Simulation summary

PBEsol+D3(BJ) predicts that KMgCuS2 (P2/c) (at 4.5 GPa) has a calculated direct band gap of 1.946 eV. MS2 gives LiAu2SbS4 (I-4, #82) (remark: doubtful: the gap is so narrow that the bands may be crossed or inverted) a calculated direct band gap of 0.124 eV. B3LYP gives MgCd4O5 (I-4) a calculated direct band gap of 1.985 eV. PBE0 gives MgWS4 (P2/c, #13) (ε_biax = -4.5% in the (100) plane) a calculated direct band gap of 1.387 eV. evGW0@PBEsol gives ZnAl2Te4 (P-42m, #111) a calculated direct band gap of 2.387 eV. DD-RSH-CAM gives Mg2Si2PSbAs2 (C2, #5) (ε_biax = -3% in the (001) plane) a calculated direct band gap of 1.445 eV. DD-RSH-CAM gives ordered Sc0.5In0.5N (R-3m, #166) (ε_biax = +2.4% in the (0001) plane) a calculated direct band gap of 3.016 eV. LDA gives TiGe2O6 (P-31m, #162) (using the ZrGe2O6 cell parameters) a calculated direct band gap of 2.169 eV. HSE06+D3 predicts that YFI2 (P63/mmc, #194) has a calculated direct band gap of 3.596 eV. RS-DDH predicts that Cd5OTe4 (I-4m2, #119) has a calculated direct band gap of 1.142 eV. HSE gives Bi2VSbO8 (I-4) (at 5 GPa) a calculated direct band gap of 3.606 eV. HSE gives Ca2PtH4 (I4/mmm, #139) a calculated direct band gap of 1.087 eV. HSE gives PbCdSnS3 (P3m1, #156) (ε_biax = +0.75% in the (0001) plane) a calculated direct band gap of 0.918 eV, a strain-induced change in total energy of 0.806 meV/atom and a mean biaxial stress (tension positive) of 0.726 GPa. DD-RSH-CAM predicts that MgZn2F6 (P-31m, #162) (at 16 GPa) has a calculated direct band gap of 12.75 eV. HSE gives HfPtSi (F-43m, #216) (+2% [001] uniaxial strain, lateral dimensions fixed) a calculated direct band gap of 2.677 eV. GGA-PBEsol predicts that chalcopyrite-type CuPN2 (+1.5% uniaxial deformation along [110]) has a calculated direct band gap of 1.992 eV.